compound  space group  case  experimental value  theory  theoretical band gap [eV]
Ca4PbTe5  I4/mmm  +1.8% shear strain between [100] and [001]  -  PBEsol  1.23
tetragonal PdO  P42/mmc  +3% uniaxial strain along [001]  unstrained PdO (P42/mmc): optical gap 0.8 eV (298 K, Kramers-Kronig analysis)  r2SCAN  0.00
CdKLiSe2  P3m1  -  -  HSEsol  1.91
lithium niobate-type magnesium titanate  -  under uniaxial strain of -1% in the [11-20] direction  unstrained MgTiO3 (R-3): band gap 3.7 eV (298 K)  HSE06  5.10
CHf2Si  P63/mmc  -  -  HSE12  0.00
Sn3SiGe4  Amm2  -  -  vdW-DF-cx  0.00
CoSbZn  F-43m  -  -  HSE06  0.00
Ag2HgSiTe4  Pmn21  -  -  TASK  0.71
CaLa2Te3  P-3m1  +1.8% [0001]/[1-100] shear strain  -  HSE03  0.00
AgCu3Pt2  P3m1  -  -  HSE06  0.00
Bi2CaO6Zr  R3  at 6 gigapascals  -  PBEsol  3.04
ordered HgSe0.75Te0.25  Cm  -  -  LDA  0.00
Fr2Li3I2Br3  C2/m  -  -  optB86b-vdW  3.88
Rb2LiIrI4Br2  C2/m  -  -  DD-RSH-CAM  3.81
Cd4SSe2Te  P4/mmm  -  -  HISS  0.00
IrLiNiZr  F-43m  -  -  HSE06  0.00